Calculated properties

Calculations on C$_{22}$H$_{36}$N$_{4}$O$_{8}$ (No. 2) with HSE06 hybrid DFT yield a calculated band-gap energy of 4.90 eV.
Calculations on LaSc4Cu5 (P4/mmm) with r2SCAN meta-GGA yield a calculated band-gap energy of 0.00 eV.
Calculations on KWF$_{6}$ (No. 2) with HSE06 hybrid DFT yield a calculated band-gap energy of 2.05 eV.
With HSE06 hybrid DFT, we obtain for C$_{4}$H$_{6}$N$_{8}$O$_{8}$ (No. 4) a calculated band-gap energy of 5.31 eV.